{"compound": "In3PAsSb", "space_group": "Imm2", "method": "PET-MAD-S 1.6 (machine-learned potential)", "remark": "without LO-TO splitting", "top optical phonon [cm⁻¹]": 288}
{"compound": "SnGeSi4", "space_group": "Imm2", "method": "SevenNet-l3i5 (machine-learned potential)", "remark": "without LO-TO splitting", "top optical phonon [cm⁻¹]": 431}
{"compound": "PtPdSi", "space_group": "I-4m2", "method": "MACE-MPA-0 (machine-learned potential)", "remark": "doubtful; without LO-TO splitting", "top optical phonon [cm⁻¹]": 296}
{"compound": "AuInSn", "space_group": "C2/m", "method": "PET-OMAD-S (machine-learned potential)", "remark": "without LO-TO splitting", "top optical phonon [cm⁻¹]": 136}
{"compound": "NiAuSn8", "space_group": "C222", "method": "PET-OMat-S (machine-learned potential)", "remark": "without LO-TO splitting", "top optical phonon [cm⁻¹]": 167}
{"compound": "Ga4AlP5", "space_group": "I-4m2", "method": "PET-MAD-S 1.6 (machine-learned potential)", "remark": "without LO-TO splitting", "top optical phonon [cm⁻¹]": 458}
{"compound": "Cu3Zn2", "space_group": "Immm", "method": "PET-OMat-S (machine-learned potential)", "remark": "without LO-TO splitting", "top optical phonon [cm⁻¹]": 210}
{"compound": "Cr2AlAs", "space_group": "P21", "method": "SevenNet-l3i5 (machine-learned potential)", "remark": "without LO-TO splitting", "top optical phonon [cm⁻¹]": 363}
{"compound": "InGa5Se4S2", "space_group": "Cm", "method": "PET-OMat-S+D3(BJ) (machine-learned potential)", "remark": "without LO-TO splitting", "top optical phonon [cm⁻¹]": 317}
{"compound": "CdHgSSe", "space_group": "P3m1", "method": "Stillinger-Weber (force field)", "remark": "without LO-TO splitting", "top optical phonon [cm⁻¹]": 357}
{"compound": "ZrTiSi2", "space_group": "Pmc21", "method": "PET-OMat-S (machine-learned potential)", "remark": "without LO-TO splitting", "top optical phonon [cm⁻¹]": 416}
{"compound": "Al4BSb5", "space_group": "Imm2", "method": "PET-MAD-S 1.6+D3(BJ) (machine-learned potential)", "remark": "without LO-TO splitting", "top optical phonon [cm⁻¹]": 508}
{"compound": "PbSnSTe", "space_group": "R3m", "method": "PBE", "remark": "without LO-TO splitting", "top optical phonon [cm⁻¹]": 160}
{"compound": "Cd4HgTe5", "space_group": "R3m", "method": "PBEsol", "remark": "without LO-TO splitting", "top optical phonon [cm⁻¹]": 158}
{"compound": "In3Ga2P3As2", "space_group": "Imm2", "method": "PET-OMAD-S (machine-learned potential)", "remark": "without LO-TO splitting", "top optical phonon [cm⁻¹]": 337}
{"compound": "Ga5P2As2Sb", "space_group": "I-4m2", "method": "PET-OMat-S (machine-learned potential)", "remark": "without LO-TO splitting", "top optical phonon [cm⁻¹]": 335}
{"compound": "Sc4InN5", "space_group": "I4/mmm", "method": "PBE", "remark": "without LO-TO splitting", "top optical phonon [cm⁻¹]": 616}
{"compound": "PbSnSSe", "space_group": "R3m", "method": "PBEsol", "remark": "without LO-TO splitting", "top optical phonon [cm⁻¹]": 185}
{"compound": "GaVC2", "space_group": "P63mc", "method": "PET-MAD-S 1.6 (machine-learned potential)", "remark": "without LO-TO splitting", "top optical phonon [cm⁻¹]": 827}
{"compound": "Sb3GaSe4Te2", "space_group": "Cm", "method": "PET-MAD-S 1.6+D3(BJ) (machine-learned potential)", "remark": "without LO-TO splitting", "top optical phonon [cm⁻¹]": 206}
{"compound": "Y2Sc3N5", "space_group": "Immm", "method": "PBEsol", "remark": "without LO-TO splitting", "top optical phonon [cm⁻¹]": 613}
{"compound": "Ag2GaAlO4", "space_group": "P-3m1", "method": "SevenNet-l3i5 (machine-learned potential)", "remark": "without LO-TO splitting", "top optical phonon [cm⁻¹]": 676}
{"compound": "WSiC2", "space_group": "R3m", "method": "PET-OMat-S (machine-learned potential)", "remark": "without LO-TO splitting", "top optical phonon [cm⁻¹]": 759}
{"compound": "Cd2NF", "space_group": "R-3m", "method": "PET-MAD-S 1.6 (machine-learned potential)", "remark": "without LO-TO splitting", "top optical phonon [cm⁻¹]": 418}
{"compound": "SnSi2CGe2", "space_group": "Imm2", "method": "PET-OMAD-S (machine-learned potential)", "remark": "without LO-TO splitting", "top optical phonon [cm⁻¹]": 533}
{"compound": "In5P4As", "space_group": "R3m", "method": "PBE", "remark": "without LO-TO splitting", "top optical phonon [cm⁻¹]": 316}
{"compound": "InAlB2Sb4", "space_group": "Cm", "method": "PET-OMat-S (machine-learned potential)", "remark": "without LO-TO splitting", "top optical phonon [cm⁻¹]": 512}
{"compound": "HgZn5Te6", "space_group": "Cm", "method": "SevenNet-0 (machine-learned potential)", "remark": "without LO-TO splitting", "top optical phonon [cm⁻¹]": 164}
{"compound": "Nb2AsP", "space_group": "Imm2", "method": "PBEsol", "remark": "without LO-TO splitting", "top optical phonon [cm⁻¹]": 378}
{"compound": "CdHgZnTe3", "space_group": "Imm2", "method": "SevenNet-l3i5 (machine-learned potential)", "remark": "without LO-TO splitting", "top optical phonon [cm⁻¹]": 164}
{"compound": "RuNiSi2", "space_group": "P21", "method": "MACE-MPA-0+D3(BJ) (machine-learned potential)", "remark": "without LO-TO splitting", "top optical phonon [cm⁻¹]": 403}
{"compound": "TaNbN", "space_group": "P3m1", "method": "SevenNet-0 (machine-learned potential)", "remark": "without LO-TO splitting", "top optical phonon [cm⁻¹]": 466}